Computed values

zincblende SiC, nickel atom occupying a silicon lattice site, 3C polytype, charge -1, spin 3/2, about Td symmetry, nucleus: Ni with 4 C at 1.98 Å, part of the defect and with the most spin by DD-PBE0 on HSE06 geometries (remark: not checked against measurements) -> eQV_zz/h for ⁶¹Ni 0.00 MHz